First-principles data

NbSi3C4 [P3m1], neutral C vacancy (site 1 of 4), 32-atom cell, from the pure elements; GGA-PBE; E_form: 2.96 eV
CHfN₂Ti₂ [P-3m1], neutral Hf vacancy, 24-atom cell, from the pure elements; LAK (remark: doubtful: it includes the strain energy of another functional's geometry); E_form: 2.34 eV
post-perovskite CaIrO₃, neutral O vacancy (5-fold site), 30-atom cell, from the pure elements; GGA-PBEsol; E_form: 3.25 eV
CdO₆Si₂Zn [R3], neutral Cd on the Zn site, 40-atom cell, from the pure elements; r²SCAN (remark: doubtful: it includes the strain energy of another functional's geometry); E_form: 0.79 eV
Te5Se7 [P1], neutral Se vacancy (site 5 of 7), 36-atom cell, Se-rich; PET-OMat-S (machine-learned potential) (remark: doubtful: it relaxed to a cell whose proportions differ from the given one's by over 8%); E_form: 0.86 eV
C₆Si₅Sn [P3m1], neutral Si vacancy (site 3 of 5), 48-atom cell, from the pure elements; WC (remark: doubtful: it includes the strain energy of another functional's geometry); E_form: 6.88 eV
AlO₃Sc [R-3], neutral Al vacancy, 40-atom cell, from the pure elements; LDA; E_form: 13.03 eV
C₂HgPbTi₄ [P-6m2], neutral Ti interstitial, 32-atom cell, from the pure elements; GGA-PBE (remark: doubtful: it includes the strain energy of another functional's geometry); E_form: 4.69 eV
CsRbSnCl6 [F-43m], neutral Cs-on-Rb antisite, 36-atom cell, from the pure elements; PET-OMat-S (machine-learned potential); E_form: -0.21 eV
ordered Hf₀.₅Zr₀.₅Se₂ [R-3m], neutral Se vacancy (next to 1 Hf, 3 Se and 3 Zr), 24-atom cell, from the pure elements; PET-OMat-S (machine-learned potential); E_form: 0.50 eV
MoNbS₂Se₂ [P3m1], neutral S on the Nb site, under -0.8% of biaxial strain in the (0001) plane, 24-atom cell, from the pure elements; GGA-PBE (remark: doubtful: it includes the strain energy of another functional's geometry); E_form: 4.77 eV
PbSb2O6 [P-31m], neutral H interstitial, 27-atom cell, from the pure elements; GGA-PBEsol (remark: doubtful: it includes the strain energy of another functional's geometry); E_form: 0.69 eV
TiSnSe2Te2 [Pm], neutral Sn-on-Ti antisite, 24-atom cell, from the pure elements; PET-OMat-S (machine-learned potential) (remark: doubtful: it includes the strain energy of another functional's geometry); E_form: 2.26 eV
CdIn₄O₈Zn [F-43m], neutral Zn interstitial, 28-atom cell, from the pure elements; GGA-PBEsol (remark: doubtful); E_form: 2.36 eV
GaLiS₂ [P3m1], neutral Li on the Ga site, 36-atom cell, from the pure elements; PET-OMat-S+D3(BJ) (machine-learned potential); E_form: 0.71 eV
SiGe [P1], neutral Ge interstitial, 36-atom cell, Ge-rich; LDA (remark: doubtful: it includes the strain energy of another functional's geometry); E_form: 2.64 eV
Ti3GeO8 [Cm], neutral O vacancy (site 4 of 8), 36-atom cell, from the pure elements; r²SCAN; E_form: 4.59 eV
OZn [I4/mmm], neutral O vacancy, under -0.8% of biaxial strain in the (001) plane, 32-atom cell, Zn-rich; PW91 (remark: doubtful: it includes the strain energy of another functional's geometry); E_form: 1.35 eV
MgS₈Sc₄Zn [F-43m], neutral Zn on the Sc site, 28-atom cell, from the pure elements; GGA-PBEsol (remark: doubtful); E_form: 5.00 eV
AlCu [P4/mmm], neutral Al vacancy, 32-atom cell, Cu-rich; GGA-PBEsol; E_form: 0.35 eV
Fe3Ag [Pm-3m], neutral Fe-on-Ag antisite, 32-atom cell, Fe-rich; MACE-MPA-0 (machine-learned potential); E_form: 0.70 eV
GeN₂Zn [R-3m], neutral N vacancy, 28-atom cell, from the pure elements; MACE-MPA-0 (machine-learned potential); E_form: 1.41 eV
CGaMo₂ MAX phase, neutral Ga on the Mo site, 32-atom cell, from the pure elements; SevenNet-l3i5 (machine-learned potential); E_form: 1.37 eV
ClCu₃S₃Te [Cm], neutral Te vacancy, under +0.5% of biaxial strain in the (11-20) plane, 32-atom cell, from the pure elements; optB88-vdW (remark: doubtful: it includes the strain energy of another functional's geometry); E_form: 1.25 eV